Simulation summary

## one Pd atom on free-standing monolayer 1H-MoS2 with a vacancy of one Mo and three of its S neighbours (cut from the upper face), where it lands from below
r2SCAN+rVV10 results
Bader charge of Pd: 0.13 e
Pd magnetic moment (Hirshfeld): 0.00 μB
total spin moment M_tot: 0 μB
shortest Pd–S interatomic distance: 2.30 Å
shortest Pd–Mo interatomic distance: 2.71 Å

## RuAl (ruthenium aluminide) (space group #221), Pd_Al at the (110) APB, R = 1/2[1-11], after in-plane sliding away from the ideal structure
r²SCAN results
palladium Bader net charge at the nearest site to the fault plane: -0.68 e
dNN(Pd), site closest to fault plane: 2.609 Å
Pd nearest-neighbour distance far from the fault plane: 2.604 Å
defect relaxation volume away from the fault, in the bulk-like region: 2.6 Å3